First-principles data

Q: What does r2SCAN+D4 give for β-LiAl (Fd-3m)?
A: The unit cell dimension a is 6.323 Å.
In the lab, LiAl (Fd-3m) shows a = 6.33 Å (NaTl type, measured at 300 K, corrected to 10 K for thermal expansion).